Calculated properties

Task: estimate the ωB97X-D3(BJ) result for gaseous WCl2(NH2)⁻ (triplet, anion of: amidodichlorotungsten) (remark: a ground state's spin is unsure).
Answer: vibrational zero-point energy 0.724 eV, lowest vibrational frequency in the harmonic approximation 79 cm-1 and highest harmonic vibrational frequency 3604 cm-1